DFT results

1. GaSr<sub>2</sub>SbP [P2<sub>1</sub>/m, No. 11], (1 0 0) slab, 7.0 Å slab: r2SCAN surface energy γ 0.35 J m⁻²
2. Hf2CuGe2 [C2/m], (010) surface, 7.6 Å film: r2SCAN surface energy γ 2.06 J m⁻²
3. OsAl [Pm-3m], (110) surface, 12.7 Å film: optB88-vdW surface energy γ 2.58 J m⁻²
4. CuAg<sub>7</sub> [Cmmm, No. 65], (1 0 0) slab, 7.8 Å slab: EAM (force field) surface energy γ 1.05 J m⁻²
5. AlIr<sub>2</sub>Ta<sub>2</sub>Sb [I-42d, No. 122], (1 1 0) slab, 4.3 Å slab: PET-MAD-S 1.6 (machine-learned potential) surface energy γ 2.13 J m⁻²
6. ScRbS<sub>2</sub> [R-3m, No. 166], (11-20) slab, 7.6 Å slab: PET-OMat-S (machine-learned potential) surface energy γ 0.38 J m⁻²
7. Fe2Ir [Cmcm], (001) surface, 8.0 Å film: HSE06 (remark: not the ground state; doubtful: it includes the strain energy of another functional's geometry) surface energy γ 1.14 J m⁻²
8. HgCaO<sub>2</sub> [P6<sub>3</sub>/mmc, No. 194], (11-20) slab, 5.3 Å slab: r2SCAN+D3(BJ)-ATM surface energy γ 0.82 J m⁻²
9. Au<sub>4</sub>Pd<sub>4</sub>Cr [I4/mmm, No. 139], (1 1 0) slab, 11.9 Å slab: HSE06 (remark: not the ground state; doubtful: it includes the strain energy of another functional's geometry) surface energy γ 1.01 J m⁻²
10. In<sub>2</sub>Y<sub>3</sub>Sr [Pmc2<sub>1</sub>, No. 26], (1 1 0) slab, 9.3 Å slab: r2SCAN (remark: doubtful: it includes the strain energy of another functional's geometry) surface energy γ 1.05 J m⁻²
11. Co<sub>3</sub>Fe<sub>5</sub> [I4/mmm, No. 139], (1 0 0) slab, 7.9 Å slab: HSE06 (remark: doubtful: it includes the strain energy of another functional's geometry) surface energy γ 2.41 J m⁻²
12. CaAu2GaGe [P4/nmm], (100) surface, 4.3 Å film: WC (remark: doubtful: it includes the strain energy of another functional's geometry) surface energy γ 0.91 J m⁻²
13. Al<sub>4</sub>Ru<sub>5</sub>Nb [P4/mmm, No. 123], (1 1 0) slab, 6.4 Å slab: r2SCAN surface energy γ 2.47 J m⁻²
14. NiNbO4 [I41md], (110) surface, 9.3 Å film: PBEsol surface energy γ 0.78 J m⁻²
15. AlPdSr<sub>2</sub> [R3m, No. 160], (11-20) slab, 4.4 Å slab: PET-OMat-S (machine-learned potential) surface energy γ 0.53 J m⁻²
16. Fe4Co3Pd [I4/mmm], (100) surface, 9.6 Å film: HISS (remark: doubtful: it includes the strain energy of another functional's geometry) surface energy γ 1.83 J m⁻²
17. NiFe [P4/nmm], (100) surface, 3.7 Å film: CHGNet 0.3.0 (machine-learned potential) surface energy γ 1.96 J m⁻²
18. CsAuClF2 [C2/m], (100) surface, 9.4 Å film: PBEsol surface energy γ 0.18 J m⁻²
19. RbSrCl3(001) slab [Pnma, No. 62], 15.2 Å thick film: r2SCAN surface energy γ 0.29 J m⁻²
20. SnO2 [Fd-3m], (001) surface, 11.2 Å film: r2SCAN surface energy γ 1.05 J m⁻²
21. KMnO4 [Pnma], (001) surface, 11.1 Å thick film: PBEsol surface energy γ 0.12 J m⁻²
22. Au<sub>2</sub>Pd<sub>6</sub>Pt [C2/m, No. 12], (1 0 0) slab, 8.3 Å slab: EAM (force field) surface energy γ 1.64 J m⁻²
23. RbAuS2 [P4/mbm], (101) surface, 14.5 Å film: optB88-vdW (remark: doubtful: it includes the strain energy of another functional's geometry) surface energy γ 0.74 J m⁻²
24. AlV<sub>3</sub>Nb<sub>2</sub> [P6<sub>3</sub>/mmc, No. 194], (10-10) slab, 4.2 Å slab: PET-MAD-S 1.6 (machine-learned potential) surface energy γ 2.69 J m⁻²
25. Ni<sub>3</sub>PtCo [R3m, No. 160], (11-20) slab, 5.1 Å slab: LDA (remark: doubtful: it includes the strain energy of another functional's geometry) surface energy γ 2.99 J m⁻²
26. CuAg<sub>4</sub> [P4/nmm, No. 129], (1 0 0) slab, 8.6 Å slab: PBEsol surface energy γ 1.26 J m⁻²
27. ZnGaNO [Pmc21], (010) surface, 16.7 Å film: SevenNet-0 (machine-learned potential) surface energy γ 1.16 J m⁻²
28. KYO2 [P63/mmc], (11-20) surface, 6.9 Å film: HSE06 surface energy γ 1.02 J m⁻²
29. ordered Ga<sub>0.5</sub>Al<sub>0.5</sub>P [P2/m, No. 10], (0 0 1) slab, 19.4 Å slab: HSE06 surface energy γ 0.37 J m⁻²
30. CrTaGe [P-62m, No. 189], (10-10) slab, 5.8 Å slab: MACE-MPA-0 (machine-learned potential) surface energy γ 2.14 J m⁻²
31. Zn<sub>2</sub>SrCs<sub>2</sub>Se<sub>4</sub> [C2/m, No. 12], (0 1 0) slab, 4.2 Å slab: PBEsol surface energy γ 0.39 J m⁻²
32. Al<sub>5</sub>AuRu<sub>4</sub> [P4/mmm, No. 123], (1 1 0) slab, 6.4 Å slab: PBEsol surface energy γ 2.13 J m⁻²